{"compound": "MgBe₂Se₃", "space_group": "Cc", "method": "GGA-PBEsol", "total (electronic + ionic) dielectric constant": 8.2}
{"compound": "UPtAl", "space_group": "P-62m", "system": "neutral platinum vacancy defect (VPt) (next to 6 Al and 3 U), 27-atom cell, from the pure elements", "method": "GGA-PBEsol", "defect formation enthalpy ΔHf [eV]": 3.85}
{"compound": "(100) PtAg₂ surface", "space_group": "P2/m", "system": "20.8 Å film", "method": "r²SCAN", "mean density of states in a window of roughly ±0.2 eV centred on EF [states/eV per atom]": 0.389}
{"compound": "Mg₂Zn₈Se₂Te₅S₃", "space_group": "Pm", "method": "GGA-PBEsol", "volume [A^3/atom]": 24.7}
{"compound": "CaGeSeO6", "space_group": "P312", "system": "(11-20) surface, 7.3 Å film", "method": "rVV10", "ionization potential [eV]": 7.21}
{"compound": "TiSnSSe₃", "system": "neutral tin-on-selenium antisite defect (SnSe) (site 4 of 6) in a sheet, 36-atom cell, from the pure elements", "method": "HSE", "remark": "doubtful: it includes the strain energy of another functional's geometry", "defect formation enthalpy ΔHf [eV]": 1.33}
{"compound": "barium disilicide", "space_group": "P6/mmm", "method": "r²SCAN", "mean density of states in a window of roughly ±0.4 eV centred on EF [states/eV per atom]": 0.505}
{"compound": "(001) Mo₂VO₆ surface", "space_group": "P4₂/mnm", "system": "16.6 Å film", "method": "r²SCAN", "remark": "doubtful: the cell's symmetry or starting geometry may have kept it from a lower structure", "surface energy σ [J m⁻²]": 1.48}
{"compound": "HfMoN", "space_group": "P3m1", "method": "r²SCAN", "cell parameter a [angstrom]": 3.144, "c [angstrom]": 4.797}
{"compound": "(110) MgSc₂Ni surface", "space_group": "P4/mmm", "system": "4.5 Å film", "method": "r²SCAN", "average distance from each atom to its closest neighbor [angstrom]": 2.601, "distance between the top and bottom atomic planes of the slab [angstrom]": 2.297, "smallest interatomic separation [angstrom]": 2.455}
{"compound": "aluminium niobate", "space_group": "P2", "method": "HSE", "ΔEf [eV atom⁻¹]": -2.82}
{"compound": "Sn₇Ge₄Si₃", "space_group": "Cm", "system": "substitutional arsenic on the germanium site (AsGe) (next to 3 Ge and 1 Sn), 1 in 12", "method": "vdW-DF3-opt2", "remark": "doubtful: it includes the strain energy of another functional's geometry", "energy of substitution [eV]": 0.28}